At the hybrid DFT (HSE06) level, monoclinic Sn2SiTe2SeS (space group Cm) (remark: doubtful: the cell and its end members may not have kept one structure) shows a mixing enthalpy with respect to Cm Sn2SiSe3S and Cm Sn2SiTe3S of 18.3 meV/atom.